* amorphous InGaZnO4 (cooled at 270 K/ps), O atom (bonded to 3 Ga; 3.38 Å from the defect) at interstitial H (charge +1; as a hydroxyl; nearest metals Ga at 2.4 Å, Zn at 2.6 Å, Ga at 2.6 Å, In at 2.7 Å and In at 2.7 Å): r2SCAN (remark: such values missed their lab check; a learned potential made the glass) electric quadrupole coupling constant C_Q of the O-17 nucleus 3.85 MHz, asymmetry η_Q of the quadrupole coupling tensor 0.61